DFT results

1. α-quartz SiO2 (P3221), Zr on Si's site next to a vacancy of O, charge -1, spin 1/2, about C1 symmetry, nucleus: O with 2 Si at 1.60 to 1.68 Å, 3.91 Å from the atom with the most spin: HSE smallest-magnitude principal value of the ¹⁷O hyperfine tensor -3.23 MHz, oxygen-17 hyperfine interaction tensor eigenvalue with the middle absolute value -3.88 MHz, largest-magnitude principal value of the ¹⁷O hyperfine tensor -9.28 MHz, core correction A1c to the ¹⁷O Fermi-contact hyperfine coupling 1.06 MHz
2. HfO2 (Pca21), C on O's site, charge +1, spin 1/2, on the O site with 4 Hf at a mean 2.18 Å, about C1 symmetry, nucleus: O with 3 Hf at 2.04 to 2.22 Å, 2.56 Å from the atom with the most spin: HSE (remark: the electron may be partly the host's own) smallest-magnitude principal value of the ¹⁷O hyperfine tensor -14.3 MHz, oxygen-17 hyperfine interaction tensor eigenvalue with the middle absolute value -14.5 MHz, largest-magnitude principal value of the ¹⁷O hyperfine tensor -34.3 MHz, core correction A1c to the ¹⁷O Fermi-contact hyperfine coupling 4.97 MHz